Calculated properties

HgSn4PbSe6 (space group P2/m) by DFT-r2SCAN => minimum distance from Pb to its nearest neighbors 3.036 Å, first-shell Pb bond distance (max.) 3.061 Å